First-principles data

DFT (r2SCAN) run on Ga9In2Sr3 [Immm] finished: Ga 4p orbital occupancy per atom = 2.2, mean energy of the filled gallium 4p states measured from the Fermi level = -3.11 eV
DFT (r2SCAN) run on GaBaON [Pca2_1] finished: O 2p orbital occupancy per atom = 5.2, oxygen 2p band centre (filled states only, valence band top at zero) = -2.88 eV, N 2p orbital occupancy per atom = 4.4, nitrogen 2p band centre (filled states only, valence band top at zero) = -2.33 eV
r2SCAN+U run on MnTi2(PO4)3 [R-3c] finished: Mn 3d orbital occupancy per atom = 5.1, manganese 3d band centre (filled states only, valence band top at zero) = -4.23 eV, Ti 3d orbital occupancy per atom = 2.0, titanium 3d band centre (filled states only, valence band top at zero) = -5.22 eV, P 3p orbital occupancy per atom = 1.0, phosphorus 3p band centre (filled states only, valence band top at zero) = -7.94 eV
r2SCAN+rVV10 run on Ag2SiF7 [C2/c] finished: Ag 4d orbital occupancy per atom = 9.6, silver 4d band centre (filled states only, valence band top at zero) = -1.75 eV, Si 3p orbital occupancy per atom = 0.6, silicon 3p band centre (filled states only, valence band top at zero) = -5.58 eV, F 2p orbital occupancy per atom = 5.6, fluorine 2p band centre (filled states only, valence band top at zero) = -3.35 eV